| crystal | symmetry | theory | ΔH_f [eV atom⁻¹] | measured |
|---|---|---|---|---|
| Zr4Mo3Re3Tc2 | Pm | r²SCAN | -0.30 | - |
| orthorhombic BaTi2O3F4 | Fmm2, no. 42 | r2SCANh | -3.68 | - |
| cubic barium titanate | - | r²SCAN | -3.41 | BaTiO3 (P4mm): formation enthalpy -394.8 kcal/mol |
| triclinic Mg4Zr13O30 | P-1, no. 2 | r²SCAN | -3.57 | - |
| cubic Zn3BeS4 | P-43m, no. 215 | r²SCAN | -1.02 | - |
| pyrochlore bismuth ruthenate | - | r²SCAN | -1.23 | - |
| triclinic Bi2SiTeO8 | P-1, no. 2 | r2SCAN+rVV10 | -1.69 | - |
| Sc2Mg3Ga2B8 | P-6m2 | r²SCAN | -0.33 | - |